First-principles data

crystal, symmetry, case, method, remark, formation energy [eV per atom]
CrV2WN4, P-6m2, P-6m2 order with 9% unlike pairs, SevenNet-0 (machine-learned potential), -, -0.72
TaNbSe, P4mm, -, MS2, doubtful: it includes the strain energy of another functional's geometry, -0.52
SrPtIn, Pnma, -, r²SCAN, -, -0.88
C4H8N3O4P, P1, -, r²SCAN+D3(BJ), -, -0.72
NbTi2Si3C6, P3m1, -, HSE06, doubtful: it includes the strain energy of another functional's geometry, -0.07
ZrPtGe2, P4/nmm, -, TM, -, -0.75
HfTiSn2Se8, P-1, -, rVV10, -, -0.68
CaV2Se4, Pnma, -, optB88-vdW, doubtful: it includes the strain energy of another functional's geometry, -1.16